Computed values

Q: What does RPBE give for As diffusion along the Σ5 (310)[001] symmetric tilt grain boundary in fcc Rh (remark: the same calculation in r2SCAN missed its lab check)?
A: The energy of the segregated solute minus that at its most stable site in bulk Rh is -0.96 eV.